Simulation summary

r²SCAN+rVV10 run on bare W(110), reaction AlEt3 → AlEt2* + Et* (AlEt3 = triethylaluminium) at a full inhibitor layer of aniline (bound by aniline → C6H6N* + ½ H2; 2.0 per nm²), 1.48 nm² cell finished: reacting Al-C distance at the transition state = 2.13 Å, reacting Al-W distance at the transition state = 3.30 Å, reacting C-W distance at the transition state = 2.51 Å
r²SCAN+rVV10//rev-vdW-DF2 run on C2/C49-TiSi2(021) (Si-terminated, a < c < b) (remark: the same calculation in rev-vdW-DF2 missed its lab check) finished: formation energy referenced to gas-phase CH4 and H2 = 3.73 eV